Calculated properties

YSb15O24 (Pm) by r2SCAN, without spin-orbit coupling, over all directions => electron effective mass 1.41 electron masses
Sc3SbO7 (C2221) by r2SCAN meta-GGA => volume 12 Å³ per atom
monoclinic Cd3TeO6 by r2SCAN meta-GGA => depth of the self-trapped hole's level 1.14 eV, hole self-trapping energy 0.33 eV
Tc3Fe13(211) surface (Amm2) by r2SCAN meta-GGA => surface energy 2.7 J/m²
Sr2NdRuO6 (C2/m) by r2SCAN+rVV10 => formation energy -2.7 eV per atom
MgCuZn(103) surface (Imma) by r2SCAN meta-GGA => surface energy 1.4 J/m²
SrRuSi (P4/nmm) by r2SCAN meta-GGA => formation energy -0.7 eV per atom
Mg2HgF6 (P-31m) by HSE06 hybrid DFT => theoretical least direct gap 5.80 eV